Simulation summary

wurtzite GaN with Li on 4.17% of the cation sites and P on 4.17% of the cation sites, stress-free, one quasi-random Ga44Li2P2N48 cell by r2SCAN+rVV10 → ECN of Ga 3.9, average bond length of Ga 1.938 angstrom, ECN of Li 3.9, average bond length of Li 2.018 angstrom, ECN of P 4.0, average bond length of P 1.687 angstrom
gas-phase dissociation Zr(MeCp)⁻ → Zr + MeCp⁻ by ωB97M-V//ωB97X-D3(BJ) (remark: not checked against measurements; spin-contaminated; an atom's spin-orbit lowering may be too small) → D(0 K) 2.93 eV
α-Al2O3 (space group R-3c), Br on O's site, charge +1, no free-carrier scattering, averaged over directions by HSE06 (partly with r2SCAN force constants) + T-matrix and Boltzmann transport (remark: the same calculation in r2SCAN missed its lab check on dopants that give free carriers; the defect's scattering is probably a little low) → number density of defects degrading the 300 K lattice thermal conductivity by 10% 2.5e+19 cm⁻³, number density of defects degrading the 300 K lattice thermal conductivity by 50% 4.1e+20 cm⁻³
gaseous IrOBr4, name: tetrabromooxoiridium by ωB97X-D3(BJ) → Hirshfeld charge of the iridium atom 0.42 e, Hirshfeld charge of the oxygen atom -0.10 e, least positive Hirshfeld partial charge among the bromine atoms -0.17 e, highest Hirshfeld charge on any Br atom 0.01 e, integrated spin density on the Ir atom (Hirshfeld partitioning) 0.43, integrated spin density on the O atom (Hirshfeld partitioning) 0.49
Rh(CH2CHCH) on the (111) surface of rhodium by optB88-vdW//rev-vdW-DF2 (remark: the same calculation in rev-vdW-DF2 missed its lab check) → formation energy relative to Rh(s), CH4(g) and H2(g) 3.36 eV
gaseous SiH3CH2SiH2Me, name: 1,3-disilabutane by B2GP-PLYP-D3(BJ)//ωB97X-D3(BJ) → ionisation energy (vertical) 10.68 eV, adiabatic ionisation potential (AIP) 9.59 eV
Cl-covered Si(100)-p(2×1) with all dimers doubly occupied (one Cl per dimer Si), Ru atom (in O4Ru; bonded to 4 O, and to Si of the surface) of reacted RuO4 (split into Ru (on Si) and 4 × O (on Si)), at a coverage of 0.85/nm² by r2SCAN ΔSCF on r2SCAN+rVV10 geometries (remark: not checked against measurements; other products may be lower; less sure for a transition metal in a compound) → Ru 3d5/2 BE shift, initial-state part (reference: Ru bonded to 4 O in gas-phase RuO4) -7.66 eV
otherwise H-covered Si(001)-2×1, reaction SiH2Cl2(g) → SiHCl2* + H* (dissociative adsorption; SiHCl2 goes to the Ge atom and H to the Si atom) at the two atoms of one dimer (bare Si and bare Ge), 2.36 nm² cell by r2SCAN+rVV10 → TS distance between the Si and Ge atoms that become bonded 2.80 angstrom, TS distance between the H and Si atoms that become bonded 1.62 angstrom, d(Si–H) at the TS (bond cleaved) 1.66 angstrom, lower bound on the TS imaginary frequency 62 cm-1
isolated slab with 6 metal-atom layers built from bulk P42/nmc HfO2 in the (101) orientation, 3.6 × 3.6 × 5.2 Å cell setting, bare surfaces, 2 Hf replaced by Lu in the topmost cation layer and 1 O removed from the slab per 45 Å² cell by LDA on r2SCAN+rVV10 geometries (remark: not checked against measurements; the doped film is only metastable) → solution energy (taking up bixbyite Lu2O3 and giving off monoclinic HfO2) -0.459 eV per Lu, doping-induced change in the vacuum level difference (dopant-side surface minus opposite surface) 0.02 eV
pristine (100) surface of TiN, reaction MoOCl4 → MoOCl3* + Cl* at a full inhibitor layer of butylphosphonic acid (bound by BuPO3H2 → PC4H10O3* + ½ H2; 5.6 per nm²), less one molecule per cell,, supercell area of 1.78 nm² by rev-vdW-DF2//r2SCAN+rVV10 (remark: not checked against measurements; from a constrained structure, not a true saddle; its electronic state is in doubt; the adsorbed precursor is ionized, so this holds only at about one per cell) → reaction barrier from the adsorbed state 0.80 eV
single La impurity in hydrogenated a-SiC with 42% H, in the 0 charge state, mean over the most stable site of each cell by PBEsol on r2SCAN geometries (remark: not checked against measurements; the glass is a bond-switching model; charge or spin leaves the guest in some cells; the glass settled further in some cells) → solution energy with respect to elemental bulk La 1.05 eV, dissolution energy with respect to a free La atom -3.69 eV
W substituting for Al at the Σ3 (112)[1-10] symmetric tilt grain boundary in CsCl-type NiAl, 1.24 solute atoms per nm² by DFT-r2SCAN (remark: not checked against measurements) → E_seg at the most stable site vs. the same site type in bulk NiAl (negative if bound) -0.15 eV
dissociative attachment process e + C6F12O → F + CF3CFC(O)CF(CF3)2⁻ in the gas phase, parent molecule: perfluoro(2-methyl-3-pentanone) by PBE0-D3(BJ)//ωB97X-D3(BJ) (remark: not checked against measurements) → reaction threshold energy from thermochemistry at 0 K 1.04 eV
gas-phase dissociative electron attachment e⁻ + SeCl(NMe2) → Se(NMe2) + Cl⁻ by B2GP-PLYP-D3(BJ)//ωB97X-D3(BJ) (remark: not checked against measurements) → reaction threshold energy from thermochemistry at 0 K -1.03 eV
one N atom replacing one O atom in a-InGaZnO4, EF at CBM, vs. ½N2 and ½O2, original O-site coordination: 1 Zn (1.97 Å) + 3 In (2.06, 2.20, 2.21 Å) by DD-PBE0 (remark: a learned potential made the glass; not checked against measurements, and a related check on crystals missed; one site in one model) → defect formation energy, q = +1 7.06 eV, defect formation energy, q = -1 3.38 eV
the fourth transition state in the aqueous cleavage of the Si-O bond of Si(OSiH3)2(OH)-OSiH3 (a cluster model of SiO2) by NH2O⁻, 3 further explicit waters, etchant at 1 mol/L, associative path; at this point: Si-O breaks by B3LYP-D4/C-PCM → Si–O distance to the leaving group 2.423 angstrom, unsigned wavenumber of the imaginary mode 156 cm-1
a-SiBCN containing 8 at.% H (Si28B24N54C8H10 cell), reaction Si-C + H2O → Si-OH + H-C of one molecule with one Si-C bond, product state for one representative 1.9 Å Si–C bond, attacked Si initially coordinated by 2 N and 2 C, leaving C by 2 B and 2 Si at 95°, 115° and 130° to that bond by r2SCAN+rVV10 (remark: the glass is a bond-switching model; other bonds change too; the attacked bond doesn't fully break) → QTAIM charge of the attacked Si center 2.94 e, leaving C Bader charge -1.94 e, Bader charge q of the O from the incoming molecule -1.52 e, Bader effective charge of the H atom that undergoes transfer -0.12 e
monoclinic (P21/c) ZrO2 with Al on 6.25% of the cation sites and compensating vacancies on 1.56% of the O sites, clamped to the polar phase's (001) plane at +2% biaxial strain, in its own lowest orientation, one quasi-random Zr30Al2O63 cell by r2SCAN+rVV10 → average Born effective charge of Al 3.33 e, average Born effective charge of Zr 5.23 e, average Born effective charge of O -2.60 e
gas-phase Pt(CO)(PH3)⁺ production via e⁻ + Pt(CO)2(PH3) → Pt(CO)(PH3)⁺ + CO + 2e⁻ by r2SCAN-D4//ωB97X-D3(BJ) (remark: not checked against measurements) → reaction threshold energy from thermochemistry at 0 K 9.52 eV
zinc-blende cadmium monosulfide, interstitial Cr atom by DFT-HSE06 (remark: a lower state may be missing; this method missed its lab check on levels) → emission FWHM at room temperature for hole capture in charge state +1 0.41 eV
HfCp2Cl2 adsorbed on hydroxylated monoclinic HfO2(-111), with 2.3 terminal OH and 2.3 bridging OH per nm², associative (non-dissociative) adsorption at 0.76 nm⁻² by r2SCAN+rVV10 → d_min(Cl_ads-Hf_surf) 2.62 angstrom, d_min(Hf_ads-O_surf) 2.10 angstrom, shortest O-H···Cl hydrogen bond length, from surface H to acceptor Cl 2.24 angstrom, largest change in Hf–Cl bond distance upon adsorption 0.361 angstrom, largest change in Hf–C bond distance upon adsorption 0.060 angstrom, largest Δr(C–C) upon adsorption -0.014 angstrom
magnesium monoxide (MgO) (space group No. 225), P atom occupying an O lattice site, charge +2, spin 1/2, about C2 symmetry, nucleus: O with 6 Mg at 2.09 to 2.20 Å, 2.81 Å from the atom with the most spin, mean of 2 alike by r2SCAN on HSE06 geometries (remark: this charge is never the stable one) → e²qQ/h for ¹⁷O 1.06 MHz, Voronoi atomic spin population ρ 0.054 electrons
SiF3CH3(ads) on Mo3Si(110) with Si termination by detailed balance with unit sticking on rev-vdW-DF2 (remark: this method missed its lab check on binding energies) → desorption rate constant at 200 °C, log10(k/s⁻¹) 12.7, desorption rate constant at 300 °C, log10(k/s⁻¹) 13.1, desorption rate constant at 400 °C, log10(k/s⁻¹) 13.3
gallium monoarsenide (GaAs) (space group No. 216), recoiling As atom, 4-fold coordinated by Ga, 144 atoms in the cell, 0 K, knock-on direction ≈3° from [100] and 52° from an outward bond vector, Ga atom 4.3 Å ahead and 1.9 Å off that line by r2SCAN molecular dynamics (remark: not checked against measurements) → TDE for any surviving defect 12.5 eV, threshold displacement energy for Frenkel pair formation (not necessarily involving the struck atom) 12.5 eV